First-principles data

RuO4 on free-standing monolayer MoS2 with 1/16 of the top-layer S atoms removed, undissociated, 0.72 molecules/nm²
functional: ωB97M-V//r2SCAN+rVV10
remark: not checked against measurements; at best metastable, as a reacted form is lower in r2SCAN+rVV10
adsorption energy, defined as E(adsorbate/surface) − E(surface) − E(free adsorbate): -0.38 eV

gas-phase dissociative electron attachment e⁻ + YCl3(SMe2) → YCl2(SMe2)⁻ (as loosely held pieces) + Cl
functional: PBE0-D3(BJ)//ωB97X-D3(BJ)
remark: not checked against measurements; a ground state's spin is unsure
thermochemical onset at 0 K: 4.94 eV

[Co(NH3)(H2O)5]²⁺ complex in water, geometry: octahedral, multiplicity: 4
functional: ωB97M-V/SMD//B3LYP-D4 with 12 explicit outer waters
Σq_IAO(outer H2O): 0.44 e

CH3CC + O → CH2CC + OH reaction with all species adsorbed on Mo(321)
functional: rev-vdW-DF2
d(C–H) at the transition state for the bond being cleaved: 1.53 Å
r(H···O) of the newly forming bond in the transition structure: 1.16 Å
ν_imag of the transition state (magnitude, slab frozen): 1151 cm-1
net Bader charge of the adsorbate at the transition state: -2.16 e
zero-point energy correction to the forward activation energy: -0.13 eV

O interstitial in 2:1:1 (In:Ga:Zn) amorphous In-Ga-Zn oxide, at a site where it rests at charge 0 as a peroxide ion, with O bonded to In at 2.25 Å, In at 2.30 Å, In at 2.63 Å, and O bonded to In at 2.18 Å, In at 2.29 Å, In at 2.30 Å
functional: HSE06 (relaxed in HSE06)
remark: a learned potential made the glass; not checked against measurements, and a related check on crystals missed; one site in one model; includes a lasting rearrangement of the glass
effective Hubbard correlation energy U of the defect: -0.76 eV

Ni3Al (Pm-3m), B trapped at a vacancy of Al, B next to 8 Ni
functional: DFT-r2SCAN
remark: run without spin, though r2SCAN would give the crystal moments
smallest ħω of the three localized B modes in a rigid host lattice: 33 meV
B vibrational energy ħω (middle of three modes, frozen host lattice): 37 meV
highest B vibrational frequency ħω in the rigid-lattice approximation: 37 meV

the gas-phase reaction Ta(SiH3)F4 → TaF4 + SiH3
functional: a collision-limit estimate on ωB97M(2)//PBE0-D3(BJ)
remark: not checked against measurements
log10 of an upper bound on the high-pressure rate constant in s⁻¹ at 200 °C: -6.7
log10 of an upper bound on the high-pressure rate constant in s⁻¹ at 300 °C: -2.4
log10 of an upper bound on the high-pressure rate constant in s⁻¹ at 400 °C: 0.7

freestanding (010)-oriented HfO2 thin film 4 cation layers thick, cut from the ferroelectric orthorhombic Pca2_1 phase, bulk polarization along c, pristine surfaces
functional: one-shot HSE06 on r2SCAN+rVV10 orbitals and geometries
remark: not checked against measurements
energy of the uncleaved crystal above the bulk monoclinic phase (space group P21/c): 71.9 meV per cation

clean (111) face of CoSi2 exposing a Si-Co-Si triple layer, reaction H2 → H* + H*, in-plane cell area 1.10 nm²
functional: RPBE//r2SCAN+rVV10
remark: r2SCAN+rVV10 missed its lab check on barriers
surface reaction barrier starting from the adsorbed state: 0.57 eV
apparent activation energy relative to the separated reactants: 0.56 eV

gas-phase reaction As(OtBu)3 + NH3 → As(NH2)(OtBu)2 + tBuOH
functional: transition-state theory on ωB97M(2)//PBE0-D3(BJ)
remark: not checked against measurements; the barrier from the reactants' complex may be much higher
log10(k′/s⁻¹), with k′ the pseudo-first-order rate constant at 100 Pa co-reactant and 200 °C: -15.9
log10(k′/s⁻¹), with k′ the pseudo-first-order rate constant at 100 Pa co-reactant and 300 °C: -12.8
log10(k′/s⁻¹), with k′ the pseudo-first-order rate constant at 100 Pa co-reactant and 400 °C: -10.5

Al3Hf (#139), randomly distributed Al vacancies, tetragonal D022, Al-site defect fraction 8%, equivalent to 6.2 in every 100 lattice sites
functional: DFT-PBEsol
typical Hf–Hf nearest-neighbor distance: 3.88 Å
typical shortest Hf–Al distance for each Hf atom: 2.76 Å
typical Al–Al nearest-neighbor distance: 2.75 Å

amorphous SiO2 with 4.1 OH per nm², carrying the product of O-H* + Ru(EtCp)(dmpd) → O-Ru(EtCp)* + Hdmpd, reaction Ru(EtCp)* + H2 → RuH* + EtCpH, in-plane cell area 1.45 nm²
functional: ωB97M-V//r2SCAN+rVV10
remark: not checked against measurements; one patch of a glass that a learned potential made; the precursor's own reaction is doubtful; the reference surface isn't in its lowest form; the reference surface relaxed to a lower form; the saddle may be that of another motion; the slab has a lower form
surface reaction barrier starting from the adsorbed state: 1.79 eV
apparent activation energy relative to the separated reactants: 1.37 eV

interstitial Li in amorphous SiBCN containing 8% H, q = +1 e, averaged over the simulation cells
functional: HSE06 on r2SCAN geometries
remark: not checked against measurements; the glass is a bond-switching model; the guest binds to a flaw of the glass in some cells
effective migration barrier over 10 Å, measured from the lowest site: 1.23 eV

the gas-phase reaction Li(hfac) + H2O → Li(OH) + Hhfac, hfac: hexafluoroacetylacetonato
functional: ωB97M-V//PBE0-D3(BJ)
remark: not checked against measurements
reaction enthalpy ΔH_r at T = 298 K: 180.1 kJ/mol
reaction free energy at 298 K and 1 bar: 176 kJ/mol
reaction free energy at 500 K and 1 bar: 173 kJ/mol
reaction free energy at 700 K and 1 bar: 170 kJ/mol

entrance-channel complex of the gas-phase Al(CH3)2Cl + Al(C2H5)3 → Al(C2H5)(CH3)Cl + Al(C2H5)2(CH3) exchange reaction, calculated as a singlet
functional: ωB97M-V//ωB97X-D3(BJ)
remark: not checked against measurements
ΔH(298 K) relative to separated reactants: -103.8 kJ/mol

a-InGaZnO4 model prepared by cooling at 3 K/ps, O atom (neighbours Ga at 1.81 Å (which has 4 O), Zn at 1.93 Å (4 O), Ga at 1.95 Å (4 O); 2.59 Å from the defect) at interstitial H (charge -1; as H on metal; nearest metals Ga at 1.6 Å, Zn at 2.0 Å, Zn at 2.4 Å, Ga at 3.1 Å and Zn at 3.1 Å)
functional: HSE06 ΔSCF on r2SCAN geometries
remark: not checked against measurements; a learned potential made the glass; usually not the lowest form at this charge; without the cell's charged background, about 0.2 eV higher per unit of positive charge
O 1s XPS binding energy shift vs. the mean over O atoms in the defect-free film: -0.31 eV